ordered TaMoS0.5Se3.5 in P3m1, #156, As-on-Se substitution (site 4 of 7), dopant: As, 4.76% by PBE+D3(BJ) (remark: doubtful) -> density of states within about 0.4 eV of the Fermi level 0.459 states/eV per atom
purple plague (Al2Au) in Fm-3m, #225 by PBEsol -> lattice constant a 6.000 Å; vs experiment: a = 5.997 Å (293 K, specimen composition Al1.95Au, X-ray diffraction)
AuGaAl, film, in (110) orientation,, ≈11-Å-thick layer by PBEsol -> lattice constant a 4.313 Å, lattice constant b 5.777 Å, mean distance to the nearest neighbour 2.576 Å, height between the outermost atoms 8.881 Å
TaSiC2 in P63mc, #186, Al-on-Si substitution, 1-in-8 replacement by LDA -> density of states within about 0.4 eV of the Fermi level 0.322 states/eV per atom
c-silicon(001) slab, slab thickness 12.3 Å, H-passivated by HSE06 -> calculated smallest direct gap 1.793 eV; vs experiment: bulk Si (Fd-3m): smallest direct gap = 3.4 eV (298 K, at Γ)
ordered Hf0.5Zr0.5SeTe in Cm, #8, isolated sheet, 2-layer slab by rev-vdW-DF2 -> cleavage energy 0.36 J/m²
HfZrTi2N4 in Pmmm, Mo substituting for Zr, 1 in 4 by MACE-MPA-0 (machine-learned potential) -> substitution energy 2.39 eV
ordered SrHf0.5Ti0.5O3(100) slab in I4/m, #87, film thickness 8.5 Å by MACE-MPA-0 (machine-learned potential) -> surface energy 1.07 J/m²